crystal & symmetry & case & method & remark & result \\
\hline
Lu-doped wurtzite Al$_{0.67}$Sc$_{0.33}$N with Lu on 16.7% of cation sites & - & σ = 0, single SQS configuration, Al$_{24}$Sc$_{16}$Lu$_8$N$_{48}$ & HSE06 & not checked against measurements & cell parameter a 3.393 angstrom; unit-cell dimension along the c axis 4.978 angstrom \\
trisilylamine adsorbed on Si(100)-(2×1), with one NH2 and one H on each dimer, and every NH2 on the same side of the row & - & molecular adsorption, coverage 0.85 nm⁻² & ωB97M-V//r²SCAN+rVV10 & not checked against measurements & energy of adsorption, negative when adsorption is favorable -0.66 eV \\
reaction Si2* → 2 Si* on Si-terminated NiSi2(111) & - & - & harmonic transition-state theory on r²SCAN+rVV10//rev-vdW-DF2 & the same calculation in rev-vdW-DF2 missed its lab check on barriers & log10 of the backward rate constant in site⁻¹ s⁻¹ at 300 °C and unit coverages 4.9 \\
clean (110) facet of W & - & reaction AlMe2(OiPr) → AlC4H10O* + CH3* (AlMe2(OiPr) = isopropoxodimethylaluminium) at a full inhibitor layer of acetylacetone (enol) (bound by Hacac → C5H7O2* + ½ H2; 2.7 per nm²), less one molecule per cell,, cell footprint 1.48 nm², gas pressure set to 10 Pa & transition-state theory on r²SCAN+rVV10 & not checked against measurements; from a constrained structure, not a true saddle; the product can fall back, so it assumes a further step that takes 1 s; with estimated vibrations & log₁₀ of the net reaction rate per surface site (s⁻¹) at 150 °C, side reactions ignored 4.1; log₁₀ of the net reaction rate per surface site (s⁻¹) at 250 °C, side reactions ignored 3.5; log₁₀ of the net reaction rate per surface site (s⁻¹) at 350 °C, side reactions ignored 3.0 \\
nitrided SiO2 on Si(001) & - & Si atom (bonded to 1 F at 1.66 Å, 1 N at 1.73 Å and 2 Si at 2.33 to 2.37 Å; bonded to the added F; 1.3 Å into the Si from the interface) at a regular Si-Si bond with added 2 F (charge 0; 1.3 Å into the Si from the interface) in a stack & HSE06 & one small model of the interface & IAO atomic charge of silicon in the electronic ground state 0.95 e \\
Mo(110) with 0.9 I/nm² on the terrace & - & etch step *Mo + *I → MoI(g) (the Mo is an adatom, and takes I from the terrace), surface area of 1.12 nm² per cell & transition-state theory on rev-vdW-DF2//r²SCAN+rVV10 & not checked against measurements; the products lie above the transition state & log10 of the rate constant for crossing the barrier (in s⁻¹) at 25 °C 7.8; log10 of the rate constant for crossing the barrier (in s⁻¹) at 250 °C 9.8; log10 of the rate constant for crossing the barrier (in s⁻¹) at 600 °C 10.9 \\
reaction Ru(Me-amd)2(CO)* → Ru(Me-amd)2* + CO* on Ru/Si-terminated CsCl-type RuSi(110) & - & Me-amd: N,N'-dimethylacetamidinate & RPBE//rev-vdW-DF2 & - & E$_a$ from the adsorbed reactant 1.29 eV \\
baddeleyite-type hafnium oxide & - & interstitial oxygen complexed with a silicon-for-hafnium substitution, charge 0, on the O site with 4 Hf at 2.14 to 2.25 Å, atom: O with 1 O at 1.44 Å, 1 Si at 1.83 Å and 2 Hf at 2.30 to 2.74 Å, part of the defect & r²SCAN & - & net Bader charge on O in the ground state -0.81 e \\
dissociative ionization of gaseous LuBr$_2$ into LuBr + Br⁺ + 2 e⁻ by electron impact & - & - & B2GP-PLYP-D3(BJ)//ωB97X-D3(BJ) & not checked against measurements & thermochemical threshold at 0 K 15.42 eV \\
MgO & Fm-3m & Se on O's site, neutral, 1e20 defects/cm³ & r²SCAN + T-matrix and Boltzmann transport & this method missed its lab check & lattice thermal conductivity at 300 K with defect scattering from the mass difference only 44.7 W m-1 K-1; lattice thermal conductivity at 300 K with defect scattering from force-constant changes only 38.7 W m-1 K-1 \\
Si$_4$O$_5$N$_2$ on (001)-oriented Si & - & Si dangling bond (backed by three Si, a model of the Pb1 centre) near the interface, 1.0 Å into the Si from interface 2, total charge +1, reaction: Si-H + H on an anion → bare Si + H2 & r²SCAN & one path at one site in one model; the H2 is bound to the site; the same calculation in HSE06 missed its lab check & relative energy of the initial configuration (zero: isolated neutral dangling bond + gaseous H$_2$ + hole at the top of the Si valence band) -0.07 eV; transition state (TS) energy with the noninteracting neutral dangling bond, H$_2$ gas molecule and Si valence-band-edge hole as the reference 0.42 eV; final-state energy minus the summed energies of the lone neutral dangling bond, gas-phase H$_2$ and a hole at the Si valence band edge 0.29 eV \\
gas-phase protolysis Rh(acac)(cod) + N2H4 → Rh(NH2NH)(cod) + Hacac & - & Hacac: acetylacetone (enol), acac: acetylacetonate, cod: 1,5-cyclooctadiene & transition-state theory with Eckart tunneling on PW6B95-D3(BJ)//ωB97X-D3(BJ) & the same calculation in ωB97M-V missed its lab check on rates & log10(k$_∞$/cm³ molecule⁻¹ s⁻¹) at 100 °C -24.6; log10(k$_∞$/cm³ molecule⁻¹ s⁻¹) at 200 °C -22.6; log10(k$_∞$/cm³ molecule⁻¹ s⁻¹) at 300 °C -21.2; log10(k$_∞$/cm³ molecule⁻¹ s⁻¹) at 400 °C -20.2 \\
OH-terminated amorphous Al$_2$O$_3$ (7.2 OH nm⁻²) & - & MoOCl4 adsorbed on a full inhibitor layer of butylphosphonic acid (bound by BuPO3H2 + OH* → PC4H10O3* + H2O; 5.4 per nm²), less one molecule per cell,, A = 1.11 nm² per cell & transition-state theory on HSE06-D3(BJ)//r²SCAN+rVV10 & not checked against measurements; one patch of a glass that a learned potential made; the reference layer relaxed to a lower form; the slab has a lower form; with estimated vibrations & Arrhenius parameter E$_a$ of molecular desorption at 400 °C 0.89 eV; log10 k$_{des}$ (k$_{des}$ in s⁻¹) for desorption of the intact molecule at 250 °C 8.0; log10 k$_{des}$ (k$_{des}$ in s⁻¹) for desorption of the intact molecule at 400 °C 9.9; log10 k$_{des}$ (k$_{des}$ in s⁻¹) for desorption of the intact molecule at 550 °C 11.1 \\
elementary step CH$_3$C(O)CHCHCHCH* + * → CH$_2$C(O)CHCHCHCH* + H* on Ir(211) & - & - & r²SCAN+rVV10//rev-vdW-DF2 & not checked against measurements & surface reaction energy ΔE, each adsorbate in its own cell -0.83 eV \\
otherwise H-passivated 4H-SiC(0001) surface with bilayer-high steps & - & reaction SiH2(g) → SiH2* (addition to dangling bonds; the Si atom bridges the two sites) at an atom of a step's edge and a top atom bonded to it (bare C and bare Si), A = 2.62 nm² per surface cell & r²SCAN+rVV10 & not checked against measurements; a structure isn't fully relaxed & reaction energy ΔE, separated reactants → product -3.57 eV \\
the transition state of the gas-phase ligand exchange VOCl3 + Zn(C2H5)2 → VO(C2H5)Cl2 + Zn(C2H5)Cl & - & singlet path & ωB97X-D3(BJ) & - & incipient Zn–Cl bond distance 2.82 angstrom; BO_Mayer(Zn–Cl) of the forming bond 0.12 \\
ZnTe & F-43m & Y on Zn's site & r²SCAN+rVV10 with HSE06 band edges & this method missed its lab check & lowest stable charge state -1 e \\
aniline adsorbed on TiN(111), with a full layer of O in the places of the next N & - & molecular adsorption, coverage 1.08 nm⁻² & r²SCAN+rVV10 & an idealized termination; a bond of the surface opens & shortest C_ads–Ti_surf bond distance 2.45 angstrom; length of the shortest N-H···O H-bond, measured from the adsorbate H atom to the acceptor 2.24 angstrom; largest Δd(C-N) on adsorption -0.043 angstrom; largest change in C-C bond length on adsorption 0.018 angstrom \\
h-BN-like AlN with 4.17% B substitution on the cation sublattice, layers constrained to be planar & - & in-plane cell vectors of the wurtzite phase's (0001) plane scaled by +3% biaxial strain, one special quasi-random Al$_{46}$B$_2$N$_{48}$ cell & HSE06 on r²SCAN+rVV10 geometries & not checked against measurements & valence-band maximum (VBM) position vs. that of the WZ film, with energies lined up at the anions 1.07 eV; ΔE$_c$ (conduction-band edge minus that of the wurtzite film, anion-referenced) 0.58 eV \\
amorphous ternary oxide containing gallium and zinc in a mole ratio of 1 to 5 & - & Zn atom (bonded to 4 O; 3.72 Å from the defect) at interstitial H (charge -1; as a hydroxyl; nearest metals Zn at 2.4 Å, Zn at 2.4 Å, Zn at 2.6 Å, Zn at 2.6 Å and Zn at 2.7 Å) & r²SCAN & not checked against measurements; a learned potential made the glass; metals trap two of the electrons, and in HSE06 such forms are almost never as stable as charge +1; includes a lasting rearrangement of the glass; without the cell's charged background, about 0.2 eV higher per unit of positive charge; with the core hole its sign may differ & initial-state Zn 1s core-level shift (CLS) from the mean Zn binding energy in the defect-free film -0.27 eV; ΔE$_B$(Zn 1s, initial state) with respect to the same site in the defect-free cell 0.02 eV \\
O vacancy with added F near the interface of HfO2/SiO2 on Si0.75Ge0.25(001) strained to Si & - & in amorphous SiO$_2$, 0.1 Å from interface 1, where SiO$_2$ meets the top (001) surface of Si$_{0.75}$Ge$_{0.25}$ & r²SCAN & one site in one model; not checked against measurements & passivation reaction energy relative to F$_2$ molecules, with the Fermi level at Si$_{0.75}$Ge$_{0.25}$ midgap (negative if exothermic) -3.33 eV; passivation reaction energy (negative if exothermic) from HF, releasing 1/2 H2 (Fermi level at mid-gap of Si0.75Ge0.25) -0.51 eV \\
NaSi$_6$ & Cmcm & r2SCAN-relaxed structure, a < b < c & HSE06 & - & ballistic conductance per unit area across the (001) plane 0.273 ×10¹⁵ S/m²; ballistic conductance per unit area across the (100) plane 0.444 ×10¹⁵ S/m²; ballistic conductance per unit area across the (010) plane 0.164 ×10¹⁵ S/m²; ballistic conductance per unit area across the (110) plane 0.423 ×10¹⁵ S/m²; ballistic conductance per unit area across the (101) plane 0.435 ×10¹⁵ S/m²; ballistic conductance per unit area across the (011) plane 0.207 ×10¹⁵ S/m² \\
gas-phase reaction WCl(NH2)5 → W(NH2)5 + Cl & - & - & PBE0-D3(BJ) & - & W-Cl bond length to the leaving ligand in the reactant 2.412 angstrom; total Wiberg-Mayer bond order to the leaving ligand 0.63; relaxed stretching force constant of the bond being broken 133 N/m; Bader fragment charge of the leaving ligand before dissociation -0.64 e; D$_e$ (frozen fragment geometries) 430 kJ mol⁻¹ \\
Ti$_2$AlC MAX phase & - & monocrystalline with (10$\bar{1}$1) top facet, current flow along [$\bar{1}$2$\bar{1}$0], zero surface specularity & r²SCAN + a Boltzmann size-effect model & not checked against measurements; its bulk resistivity comes from a calculation that missed its lab check & electrical resistivity at T = 295 K for a square cross-section interconnect line with 5 nm width 28.3 μΩ·cm; electrical resistivity at T = 295 K for a square cross-section interconnect line with 10 nm width 18.1 μΩ·cm; electrical resistivity at T = 295 K for a square cross-section interconnect line with 20 nm width 12.9 μΩ·cm \\
Ag in place of one Si atom 0.6 Å below the Ni-terminated δ-Ni2Si(100) surface & - & axes b < a < c & RPBE on rescaled rev-vdW-DF2 geometries & the same calculation in rev-vdW-DF2 missed its lab check on pure metals & segregation energy E$_{seg}$ with respect to the same type of site at a depth of 3.5 Å (negative if this site is favoured) -0.46 eV \\
amorphous TiO$_2$ with 4.1 OH per nm² plus the O-MoOF$_3$* groups left by O-H* + MoOF$_4$ → O-MoOF$_3$* + HF & - & reaction MoOF3* + H2 → MoHF3(OH)*, cell footprint 1.46 nm², gas pressure set to 10 Pa & transition-state theory on HSE06-D3(BJ)//r²SCAN+rVV10 & not checked against measurements; one patch of a glass that a learned potential made; the product can fall back, so it assumes a further step that takes 1 s; the reference surface relaxed to a lower form; with estimated vibrations & log₁₀ of the net reaction rate per surface site (s⁻¹) at 150 °C, side reactions ignored -22.4; log₁₀ of the net reaction rate per surface site (s⁻¹) at 250 °C, side reactions ignored -20.4; log₁₀ of the net reaction rate per surface site (s⁻¹) at 350 °C, side reactions ignored -19.0; log₁₀ of the net reaction rate per surface site (s⁻¹) at 450 °C, side reactions ignored -18.0 \\
Hf$_{0.5}$Zr$_{0.5}$O$_2$ (polar orthorhombic, No. 29) doped with Gd and Nb on 12.5% and 12.5% of the cation sites respectively & - & unstressed, one Hf$_{12}$Zr$_{12}$Gd$_4$Nb$_4$O$_{64}$ SQS, uniform polarization inversion, polar → tetragonal → reversed polar & HSE06 on r²SCAN+rVV10 geometries & not checked against measurements & activation barrier for ferroelectric switching 24.0 meV per formula unit \\
hexagonal gallium nitride & - & interstitial nitrogen complexed with a silicon-for-gallium substitution, charge 0, Cs symmetry, local vibrational mode: the 3rd highest of 11, mostly of atoms other than the defect's N and Si & r²SCAN & - & modal KE fraction (N neighbor, 1.45 Å from defect N) 0.87; mode kinetic energy fraction on the larger contributor of 2 nearby Ga atoms 0.04; fraction of the mode's kinetic energy on a nearby Ga atom (smaller contribution of 2 such atoms) 0.04 \\
CoH adsorbed on the Co/Si termination of CoSi(100) & - & - & RPBE//rev-vdW-DF2 & the same calculation in rev-vdW-DF2 missed its lab check & formation energy relative to Co(s) and H$_2$(g) 0.42 eV \\
Co(cyclo[CCHCHCHCH])(CO)2 adsorbed on Si-terminated CoSi2(111) precovered with 1.3 Co(Cp) per nm² & - & 1.49 nm² cell & r²SCAN+rVV10//rev-vdW-DF2 & the same calculation in rev-vdW-DF2 missed its lab check on clean surfaces; an adsorbed state may be short-lived & adsorption energy penalty vs. the clean surface (positive = weaker binding) 0.09 eV \\
amorphous ternary oxide containing gallium and zinc in a mole ratio of 1 to 2 & - & O atom (bonded to 4 Zn; 3.35 Å from the defect) at an O vacancy holding one H (charge +1; as H on metal; the missing O was bonded to 1 Ga and 3 Zn; nearest metals Ga at 1.8 Å, Zn at 1.9 Å, Zn at 2.4 Å, Zn at 3.0 Å and Zn at 3.2 Å) & LAK on r²SCAN geometries & such values missed their lab check; a learned potential made the glass & C_Q(¹⁷O) 3.33 MHz \\
amorphous InGaZnO4 of low density (5.53 g/cm³) & - & O atom (neighbours Ga at 1.81 Å (which has 4 O), In at 2.11 Å (6 O), In at 2.34 Å (5 O); 3.36 Å from the defect) at an O vacancy (charge +2; the missing O was bonded to 1 Ga and 2 Zn; nearest metals Zn at 2.3 Å, Ga at 2.3 Å, Ga at 3.0 Å, Zn at 3.2 Å and Ga at 3.8 Å) & HSE06 ΔSCF on r²SCAN geometries & not checked against measurements; a learned potential made the glass; includes a lasting rearrangement of the glass; without the cell's charged background, about 0.2 eV higher per unit of positive charge & O 1s XPS binding energy shift vs. the mean over O atoms in the defect-free film -0.17 eV \\